DFT results

When Ag3Ga2InSeS5 in P1 is calculated with DFT-PBEsol, the formation energy is -0.47 eV atom⁻¹. We ran rev-vdW-DF2 on CoY in Cmcm, No. 63 (at the lattice parameters of YAl) and found that its magnetic moment is 0.31 μ_B/atom. When CoY (amorphous) is measured, the saturation moment per atom is 0.3 μB (film, 4.2 K). We ran r2SCAN+rVV10 on Cr3WNb4N4 in Amm2, No. 38 (uniaxially strained by +1% along [100], zero transverse strain) and found that its electronic density of states near the Fermi level (within about 0.4 eV) is 0.356 states/eV per atom. When Y6CP2S3 in C2/m, No. 12 ([100]–[010] shear strain: +1.5%) is calculated with DFT (r2SCAN), the mean nearest-neighbour distance is 2.671 Å, the shortest bond length from S to its first coordination sphere is 2.763 Å and the maximum first-shell bond length around sulfur is 2.981 Å. We ran DFT (r2SCAN) on GaTl2Cs3O6 in C2/m, No. 12 (+1.5% equibiaxial strain in (010), other strain components zero) and found that its calculated minimum direct energy gap is 1.534 eV. When Ru2MoNb3 in P4/mmm, No. 123 is calculated with DFT (LDA) (remark: doubtful: the k-mesh, or the interpolation on it, may be too coarse), the electronic density of states near the Fermi level (within about 0.2 eV) is 0.783 states/eV per atom. We ran DFT-PBEsol on Pt8Co2Mn in C2/m, No. 12 and found that its volume per atom is 14.1 Å^3/atom. When Hf3TiSe8 in R-3m is calculated with r2SCAN+D3(BJ) (remark: doubtful: two programs disagree under rev-vdW-DF2), the calculated E_gap is 0.32 eV. We ran DFT (r2SCAN) on Ni2Pb3O5 in Cmmm, No. 65 (remark: doubtful) and found that its spin polarisation near the Fermi level is -32.58 %. When Pd2Nb in Immm, No. 71 is calculated with RPA@r2SCAN (remark: doubtful: it includes the strain energy of another functional's geometry), the formation energy is -0.47 eV atom⁻¹. We ran WC on Y3P2 in R-3m, No. 166 and found that its calculated E_gap is 0.00 eV. We ran PBEsol+SOC on SnCuGeO5 in C2/c, No. 15 and found that its maximum spin magnetic moment on a single atom is 0.585 Bohr magnetons and its max. abs. orbital moment on a single atom is 0.048 Bohr magnetons. When TlAlIn6La8 in Fmm2, No. 42 is calculated with TM (remark: doubtful: it includes the strain energy of another functional's geometry), the formation energy is -0.46 eV atom⁻¹. We ran revPBE0 on Zn7MgSe7Te in P3m1 and found that its calculated minimum direct energy gap is 2.234 eV. We ran G0W0+BSE on lithium barium orthosilicate in I-42m, No. 121 ((100) plane strained biaxially by +1%) and found that its optical transition energy (median) is 10.69 eV. When UNiP2 in P4/nmm (+0.5% biaxial strain in the (001) plane) is calculated with PET-OMat-S (machine-learned potential), the E_strained − E_unstrained is 0.558 meV atom⁻¹ and the mean in-plane normal stress in the tension-positive convention is 1.119 GPa.